Benchmark for Zr2Zn (I4/mmm)

Lattice constant c: lab: 11.26 Å (MoSi2 type) | calculated: DFT (PBEsol) 11.15 Å; r2SCAN meta-GGA 11.3 Å; DFT-LDA 12.42 Å; DFT (PBE) 11.34 Å
Lattice constant a: lab: 3.3 Å (MoSi2 type) | calculated: DFT-LDA 3.02 Å; r2SCAN meta-GGA 3.291 Å; DFT (PBE) 3.288 Å; DFT (PBEsol) 3.255 Å